Simulation summary

Calculations on a neutral As vacancy (site 1 of 2) in Al4PSbAs2 in I-4 (32-atom cell) with DFT (PBEsol) (remark: doubtful) yield a total spin magnetic moment of the cell of 0.331 Bohr magnetons and a largest atomic spin magnetic moment of 0.026 Bohr magnetons.